Al2Cu (I4/mcm), randomly located oxygen interstitial defects (O_i), defect-to-lattice-site ratio 11.9:100 by DFT (PBEsol) (remark: a cell changed shape, which a film might not allow) -> density of states at the Fermi level 0.29 states/(eV atom)
dissociation of gaseous CH2FCF2 into CF2 and CH2F, parent molecule: 1,1,2-trifluoroethyl radical by r²SCAN-D4//ωB97X-D3(BJ) (remark: not checked against measurements) -> dissociation energy at 0 K 2.56 eV
bare monoclinic HfO2(-111), one impact of a neutral 5 eV O atom, incident along the normal, aimed at a point 0.1 Å from the highest Hf atom, on a line that passes 1.69 Å from O at the top and 0.10 Å from Hf 0.9 Å below the top, slab at 0 K, at the moment of the greatest force on the projectile by RPBE on r²SCAN geometries (remark: not checked against measurements; one trajectory, not a mean) -> PE vs. resting slab + distant projectile 4.19 eV
amorphous In-Ga-Zn oxide (In:Ga:Zn = 4:1:1), O atom (bonded to 2 In and 1 Ga; 2.44 Å from the defect) at an O vacancy holding two H (charge 0; as two H on metals; the missing O was bonded to 2 In, 1 Ga and 1 Zn; nearest metals Ga at 2.0 Å, In at 2.4 Å, Zn at 2.4 Å, In at 2.5 Å and In at 3.2 Å) by HSE06 on r²SCAN geometries (remark: such values missed their lab check; a learned potential made the glass) -> ¹⁷O quadrupole coupling constant (C_Q) 6.14 MHz
the gas-phase dissociation Ti(NCO)(OMe)3⁻ → Ti(NCO)(OMe)2 + OCH3⁻ by ωB97M-V//ωB97X-D3(BJ) (remark: not checked against measurements) -> D(0 K) 3.56 eV
the gas-phase dissociative electron attachment e⁻ + InHFCl → InHCl⁻ + F by PBE0-D3(BJ)//ωB97X-D3(BJ) (remark: not checked against measurements) -> thermochemical onset at 0 K 2.51 eV
AlTiN2 (I41/amd), hydrogen interstitial defect, H2 partial pressure of 1 bar, provided no compound precipitates by RPBE on rescaled r²SCAN geometries (remark: not checked against measurements) -> log10 of the hydrogen solubility (atoms per host atom) at 100 °C -38.5, log10 of the hydrogen solubility (atoms per host atom) at 400 °C -22.8, log10 of the hydrogen solubility (atoms per host atom) at 800 °C -15.5
the aqueous cleavage of the Si-O bond of SiF3-OSi(OH)3 (a cluster model of SiO2) by H2F3⁻, 3 further explicit waters, etchant at 1 mol/L, associative path by r²SCAN-D4/SMD//B3LYP-D4 (remark: this method missed its lab check; in ωB97M-V/SMD it lies below a neighboring minimum, so is no barrier from that side) -> G_rel of the 3rd TS (H transfer, T = 25 °C, zero at separated reactants) -43.7 kJ mol⁻¹
the reaction cyclo[CH(O)CH2CH2CHCHCH2CH2CH]* + O* → cyclo[CCH2CH2CH(O)CHCH2CH2CH]* + OH* on Rh(211) by harmonic transition-state theory on r²SCAN+rVV10//rev-vdW-DF2 (remark: the same calculation in rev-vdW-DF2 missed its lab check on barriers; the slab's lower magnetic state isn't used) -> log10 of the forward rate constant in site⁻¹ s⁻¹ at 200 °C and unit coverages -0.3, log10 of the forward rate constant in site⁻¹ s⁻¹ at 300 °C and unit coverages 2.1, log10 of the forward rate constant in site⁻¹ s⁻¹ at 400 °C and unit coverages 3.7, base-10 logarithm of the per-site reverse rate constant in s⁻¹ at 300 °C and unit coverages -1.0
Si(CH3)(OCH(CH2N(CH3)2)(CH3)) adsorbed on Cu(111) by rev-vdW-DF2 -> adsorbate net charge from Bader charge analysis 0.22 e, adsorption-induced work function change at a coverage of one adsorbate per 0.9 nm² -1.19 eV, upper end of the adsorbate's harmonic vibrational spectrum 3073 cm⁻¹
Ge–S bond cleavage in GeH2(OH)-SGeH3 (a cluster model of GeS2) by OH⁻ in aqueous solution, associative pathway, 3 additional explicit waters, etchant concentration 1 mol/L by ωB97M-V/C-PCM//B3LYP-D4 (remark: this method missed its lab check) -> Gibbs free energy barrier at 25 °C (largest rise from the reactants or any preceding minimum) 29.3 kJ mol⁻¹, log10 of the per-bond transition state theory rate in s⁻¹ at 25 °C in 1 M etchant 7.7
a-InGaZnO (In:Ga:Zn = 1:2:1), O atom (bonded to 2 In and 2 Ga; 2.45 Å from the defect) at an O vacancy holding one H (charge +1; as H on metal; the missing O was bonded to 1 In and 2 Ga; nearest metals Ga at 1.8 Å, In at 1.9 Å, Ga at 2.2 Å, Ga at 3.6 Å and Ga at 3.7 Å) by r2SCAN meta-GGA (remark: not checked against measurements; a learned potential made the glass; includes a lasting rearrangement of the glass; without the cell's charged background, about 0.2 eV higher per unit of positive charge; with the core hole its sign may differ) -> O 1s XPS binding energy shift (initial-state approximation) referenced to the mean of all O sites in the defect-free film -0.07 eV, initial-state ΔBE(O 1s) vs. the same atom without the defect 0.06 eV
W (Im-3m), Ga_W at the unstable stacking fault along the 1/2[11-1] slip path on (112) by RPBE on r²SCAN geometries (remark: not checked against measurements) -> ΔE_seg (site adjacent to the fault plane, nearest position, negative = segregation favored) -0.918 eV
Mo (Im-3m), fluorine interstitial defect by LAK + defect scattering theory -> dρ_0/dc (c → 0) 9.14 μΩ cm per at.%
AlRu (Pm-3m), O at a vacancy trap on the Ru sublattice, 2 Al and 3 Ru around O, counting Ru vacancy formation relative to pure Ru, O supplied by H2O with loss of H2 by r²SCAN+rVV10 on rescaled r²SCAN geometries (remark: not checked against measurements) -> solution energy E_sol excluding zero-point energy 2.33 eV, ΔE_sol (with r2SCAN ZPE correction) 2.12 eV
gaseous Sn(tBu)4 by PBE0-D3(BJ) -> molecular dipole 0.00 D, E_HOMO -6.52 eV, computed E_gap (HOMO-LUMO) 6.27 eV, E_ZPVE 1273.8 kJ mol⁻¹, entropy at 298 K and standard pressure 657 J/(mol K), harmonic frequency of the strongest IR band 3001 cm⁻¹